With vdW-DF2, we obtain for Ca2NCl (space group R-3m) (on the lattice of Sr2NCl) (remark: without LO-TO splitting) a top zone-centre optical mode of 349 cm-1.
Calculations on TaRuCo2 (space group P4/mmm) with DFT-PBEsol (remark: without LO-TO splitting) yield a top zone-centre optical mode of 239 cm-1.
Calculations on B3 ZnO (+1.2% uniaxial strain along [110]) with PET-MAD-S 1.6 (machine-learned potential) yield an energy relative to the unstrained structure of 0.502 meV per atom and an axial stress under uniaxial loading (tensile positive) of 1.205 GPa.
With DFT-PBE, we obtain for Ta2WCN2 (space group P-6m2) a volume of 10.8 Å^3/atom.
Calculations on LaNi2P2 (space group I4/mmm) with DFT-PBEsol yield a formation energy per atom of -1.08 eV per atom.
With PET-OMAD-S (machine-learned potential), we obtain for AlB2P2As (space group I-4m2) (+1.5% uniaxial strain along [001]) a volume of 15.0 Å^3/atom.
With DFT-r2SCAN, we obtain for BaCO3 (space group R3m) (remark: doubtful) a c of 8.973 Å.
Calculations on CoCuAl3 (space group P3m1) with DFT-r2SCAN yield a formation energy per atom of -0.39 eV per atom.
With WC, we obtain for vacancy-ordered double perovskite Cs2TeCl6 (remark: doubtful: it includes the strain energy of another functional's geometry) a formation energy per atom of -1.38 eV per atom.
Calculations on CaCuO2 (space group P4/mmm) (at 10 GPa) with PET-OMAD-S (machine-learned potential) yield a lowest Γ-point phonon frequency excluding acoustic modes (imaginary reported as negative) of 137.4 cm-1.
Calculations on HgZnSTe (space group R3m) with PET-OMat-S (machine-learned potential) yield a C44 of 16.15 GPa, an isotropic Poisson ratio (VRH) of 0.314, a polycrystalline longitudinal sound velocity of 3.350 km/s, a shear sound speed (polycrystalline) of 1.743 km/s and a Debye temperature derived from elastic moduli of 190.8 K.
With PBEsol+D3, we obtain for BeTe (space group F-43m) (-1.6% biaxial strain in the (001) plane) an energy relative to the unstrained structure of 3.884 meV per atom and a direction-averaged in-plane stress σ_ip (positive for tension) of -1.784 GPa.
With DFT (LDA), we obtain for PbCdSe2 (space group R-3m) (remark: without LO-TO splitting) a top zone-centre optical mode of 157 cm-1.
With PET-OMAD-S (machine-learned potential), we obtain for BaLi (space group Pm-3m) a volume of 40.5 Å^3/atom.
With optB86b-vdW, we obtain for ScInN2 (space group R-3m) a lowest Γ-point phonon frequency excluding acoustic modes (imaginary reported as negative) of 134.0 cm-1.
Calculations on bcc Li with DFT-PBEsol yield a DOS within ~0.2 eV of E_F of 0.482 states/eV per atom, a Fermi velocity averaged over the Fermi surface of 8.330 10⁵ m/s, a Hill shear modulus of 4.18 GPa, a Hill-averaged Young's modulus of 11.36 GPa, a C11 of 14.49 GPa and a C12 of 13.05 GPa. When it is measured, the shear modulus is 4.2 GPa (β (bcc, A2)), the Young's modulus is 12 GPa, the C11 is 13.42 GPa (bcc, single crystal, 298 K) and the C12 is 11.4 GPa (bcc, 298 K).
Calculations on TaVGe (space group P3m1) with PET-MAD-S 1.6 (machine-learned potential) yield a bulk modulus B_0 of 166 GPa.
Calculations on A15 Ti3Hg with DFT-PBEsol yield a DOS within ~0.2 eV of E_F of 0.831 states/eV per atom, a Hill shear modulus of 76.93 GPa, a Hill-averaged Young's modulus of 193.4 GPa, a C11 of 259.8 GPa, a C12 of 68.86 GPa and a C44 of 66.58 GPa.
With PET-MAD-S 1.6 (machine-learned potential), we obtain for HfTiGe2Si2 (space group F222) a Hill shear modulus of 84.47 GPa, a Hill-averaged Young's modulus of 204.3 GPa, an isotropic Poisson ratio (VRH) of 0.209, a polycrystalline longitudinal sound velocity of 5.562 km/s, a shear sound speed (polycrystalline) of 3.373 km/s and a Debye temperature derived from elastic moduli of 440.9 K.
With PET-OMAD-S (machine-learned potential), we obtain for Nb2VB6 (space group R-3m) a Hill shear modulus of 197.3 GPa, a Hill-averaged Young's modulus of 466.8 GPa, a highest Γ-point phonon frequency of the simulation cell of 858.8 cm-1, a ΔE_mix vs. P6/mmm NbB2 and P6/mmm VB2 of 29.66 meV per atom, an isotropic Poisson ratio (VRH) of 0.183 and a polycrystalline longitudinal sound velocity of 8.912 km/s.
Calculations on L12 TiPd3 with EAM (force field) yield a lowest Γ-point phonon frequency excluding acoustic modes (imaginary reported as negative) of 121.6 cm-1.
With EAM (force field), we obtain for gamma-TiAl (space group P4/mmm) a volume of 17.4 Å^3/atom.
Calculations on AgMo (space group P4/nmm) with PET-OMAD-S (machine-learned potential) yield a formation energy per atom of 0.39 eV per atom.
Calculations on rock-salt ScN (space group Fm-3m) (+2.25% biaxial strain in the (001) plane) with SevenNet-l3i5 (machine-learned potential) yield an energy relative to the unstrained structure of 13.80 meV per atom and a direction-averaged in-plane stress σ_ip (positive for tension) of 8.082 GPa.